Computed values

Task: estimate the DD-RSH-CAM result for Pd on Sc's site in cubic Sc2O3 [Ia-3] (on the 8a site with 6 O neighbours at a mean 2.12 Å).
Answer: nearest-neighbour Pd–O distance, charge state +1 2.00 Å, Pd off-site displacement, q = +1 0.00 Å, nearest-neighbour Pd–O distance, charge state 0 2.04 Å, Pd off-site displacement, q = 0 0.00 Å, nearest-neighbour Pd–O distance, charge state -1 2.24 Å and Pd off-site displacement, q = -1 0.00 Å

Q: What does rev-vdW-DF2//r2SCAN+rVV10 give for the reaction 1/2 I2(g) → I(surface) on initially clean Si(111)-(2×2) adatom–rest-atom surface after adsorption of 3.9 I atoms per nm² (1.53 nm² cell) (remark: r2SCAN+rVV10 missed its lab check on metals; a rebuilt layer, which a real surface needn't reach)?
A: The coverage-averaged reaction energy, 0 → this coverage is -1.86 eV and the avg. reaction energy, initial coverage 2.6 nm⁻², final coverage as stated is -1.79 eV.